gas-phase reaction InCl2F + HCl → InCl3 + HF; ωB97X-D3(BJ); In-Cl distance (new bond in the first product) 2.28 Å; In-Cl Mayer bond order (new bond in the first product) 1.06; Hirshfeld charge on the In in the first product 0.67 e; H-F distance (new bond in the second product) 0.93 Å; H-F Mayer bond order (new bond in the second product) 0.97